{"compound": "orthorhombic ScNbB2", "space_group": "Pmn21, no. 31", "method": "DFT-PBE", "DOS within ~0.2 eV of E_F [states/eV per atom]": 0.592}